{"formula": "α-AlF3(01-12) at its fivefold site", "case": "ligand transfer F* + BBr3 → Br* + BFBr2, which hands Br to a top Al atom (originally bonded to 5 F), 1.92 nm² cell", "xc": "HSE06-D3(BJ)//r2SCAN+rVV10", "remark": "r2SCAN+rVV10 missed its lab check on barriers; a lower path may exist", "reaction barrier with respect to the adsorbed reactant [eV]": 0.59, "TS energy relative to separated reactants [eV]": -0.51, "reverse barrier from the adsorbed products [eV]": 0.81}
{"formula": "tetragonal Hf3Ge2 (hafnium germanide)", "sg": "P4/mbm, No. 127", "case": "crystal structure from r2SCAN", "xc": "DFT (r2SCAN)", "ballistic conductance per unit area across the (001) plane [×10¹⁵ S/m²]": 0.515, "ballistic conductance per unit area across the (100) plane [×10¹⁵ S/m²]": 0.431, "ballistic conductance per unit area across the (110) plane [×10¹⁵ S/m²]": 0.407, "ballistic conductance per unit area across the (101) plane [×10¹⁵ S/m²]": 0.513, "ballistic conductance per unit area across the (111) plane [×10¹⁵ S/m²]": 0.500}
{"formula": "OH-terminated amorphous SiO2 (4.1 OH nm⁻²)", "case": "surface O atom (bonded to Si, and to C of the adsorbate; 2.3 Å below the adsorbate-free surface's top heavy atom) beside reacted C2H2 (inserted into a surface Si-O bond), adsorbed at a surface density of 0.69 × 10¹⁴ per cm²", "xc": "r2SCAN on r2SCAN+rVV10 geometries", "remark": "one small patch, and a learned potential made the glass; the surface is metastable, as it has a lower form; other products may be lower", "ground-state partial charge on O from Bader analysis [e]": -1.42, "Bader charge of O with the core hole (hole charge included) [e]": -0.80}
{"formula": "adsorbate-free Al (111) facet", "case": "F atom (bonded to Al of the surface) of adsorbed atomic F, adsorbed at a surface density of 0.91 × 10¹⁴ per cm²", "xc": "PBEsol ΔSCF on r2SCAN+rVV10 geometries", "remark": "its lab check passed, but had no case like this", "binding energy E_b of the fluorine 1s level with respect to the Fermi energy after calibration to one experimental line [eV]": 683.94}